HSE06+D3(BJ) gives Bi3AsSe6 (space group R3m) (+2% biaxial strain in the (0001) plane, other dimensions held) a calculated direct band gap of 0.544 eV.
GW (G0W0@HSE06) gives SnGeSTe (space group R3m) (remark: doubtful: the gap is so narrow that the bands may be crossed or inverted) a calculated direct band gap of 0.153 eV.
Measurements on CaO (Fm-3m) find a smallest direct gap of 6.88 eV (NaCl structure, 2 K, at X). DFT (r2SCAN) gives rock-salt calcium oxide a calculated direct band gap of 4.574 eV.
B1WC gives ZnGaAlS2O2 (space group C2) (-2% biaxial strain in the (001) plane) a calculated direct band gap of 2.800 eV, a strain energy of 7.825 meV atom⁻¹ and a mean in-plane stress σ∥ (positive = tensile) of -3.800 GPa.
BLYP gives SrCu2Te2 (space group I4/mmm) (+2.4% uniaxial strain along [100]) a calculated direct band gap of 0.606 eV.
DFT (PBEsol) gives NaBC (space group P-6m2) a calculated direct band gap of 0.782 eV.
hybrid DFT (HSE06) predicts that In4PAs2Sb (space group P-4m2) has a calculated direct band gap of 0.346 eV, a reciprocal of the direction-averaged inverse hole effective mass of 0.066 mₑ, an arithmetic mean of the Voigt and Reuss shear moduli of 29.00 GPa, an isotropic Young's modulus in the Voigt–Reuss–Hill (VRH) scheme of 74.27 GPa, a single-crystal elastic constant C11 of 101.8 GPa and a single-crystal elastic constant C12 of 24.68 GPa.
r2SCAN0 gives Cd6Hg2Se5Te3 (space group P3m1) a calculated direct band gap of 1.192 eV.